Crystal & Space group & System & Theory & Remark & Ordinary weak-field Hall coefficient at 295 K (negative if electron-like) (field along a) [×10⁻¹⁰ m³/C] & Ordinary weak-field Hall coefficient at 295 K (negative if electron-like) (field along b) [×10⁻¹⁰ m³/C] & Ordinary weak-field Hall coefficient at 295 K (negative if electron-like) (field along c) [×10⁻¹⁰ m³/C] & Ordinary weak-field Hall coefficient at 295 K (negative if electron-like) (averaged over directions) [×10⁻¹⁰ m³/C] \\
\hline
LuPtAl & Pnma, #62 & DFT-r2SCAN optimised structure, b0 < a0 < c0 & HSE06 + Boltzmann transport with a constant mean free path & the same calculation in r2SCAN missed its lab check; the mean Hall coefficient's sign depends on the scattering that is assumed & -1.50 & -1.15 & 2.04 & -0.204 \\